Crystal	Space group	Case	Functional	Result
YScPd4Sn2	R-3m	(11-20) surface, 6.9 Å film	r2SCAN meta-GGA	mean nearest-neighbor separation 2.767 Å; geometric slab thickness excluding atomic radii 4.937 Å; minimum nearest-neighbour distance 2.671 Å
TiTaWAl	-	film with its surfaces parallel to the (110) planes, about 12 Å thick, with Ag for the outermost Al	DFT (PBEsol)	mean nearest-neighbor separation 2.683 Å; thickness d from the bottommost to the topmost atom 9.345 Å; minimum distance d_min from a substitution site to any atom in the rest of the slab 2.789 Å
TaMo₆	I4/mmm	(100) surface, 7.9 Å film	r2SCAN meta-GGA	mean nearest-neighbor separation 2.629 Å; geometric slab thickness excluding atomic radii 6.186 Å; minimum nearest-neighbour distance 2.558 Å
Ta₅Mn₄Fe	P4/mmm	(110) surface, 6.4 Å film	DFT (PBEsol)	mean nearest-neighbor separation 2.554 Å; geometric slab thickness excluding atomic radii 4.337 Å; minimum nearest-neighbour distance 2.463 Å
BaCuAs	I4₁md	(110) surface, 9.4 Å film	HSE06 hybrid DFT	mean nearest-neighbor separation 2.659 Å; geometric slab thickness excluding atomic radii 7.955 Å; minimum nearest-neighbour distance 2.334 Å
TiBi₂	Fddd	(010) surface, 7.6 Å film	r2SCAN meta-GGA	mean nearest-neighbor separation 2.893 Å; geometric slab thickness excluding atomic radii 6.827 Å; minimum nearest-neighbour distance 2.816 Å
ZrRuCoGa	F4̄3m	(110) surface, 8.6 Å film	r2SCAN meta-GGA	mean nearest-neighbor separation 2.570 Å; geometric slab thickness excluding atomic radii 6.681 Å; minimum nearest-neighbour distance 2.484 Å
NbCoP	Pnma	(100) surface, 12.1 Å film	r2SCAN meta-GGA	mean nearest-neighbor separation 2.312 Å; geometric slab thickness excluding atomic radii 11.77 Å; minimum nearest-neighbour distance 2.109 Å